crystal	symmetry	case	theory	remark	result
low-density a-InGaZnO$_4$ model with ρ = 4.75 g·cm⁻³	-	Zn atom (bonded to 4 O at 1.89 to 2.10 Å), sample 8, generated by quenching, no defect introduced	r²SCAN with semicore states	such values missed their lab check; a learned potential made the glass	⁶⁷Zn NMR quadrupolar coupling parameter C_Q -21.8 MHz
α-quartz SiO2	P3221	Ge on Si's site next to interstitial O, charge -1, spin 1/2, about C1 symmetry, nucleus: O with 2 Si at 1.59 to 1.62 Å, 4.49 Å from the atom with the most spin	HSE06	-	principal component of A(¹⁷O) with the smallest absolute value -6.02 MHz; ¹⁷O principal hyperfine coupling constant (middle by magnitude) -6.09 MHz; oxygen-17 hyperfine interaction tensor eigenvalue farthest from zero -13.0 MHz; A$_{iso}$^core(¹⁷O) 1.57 MHz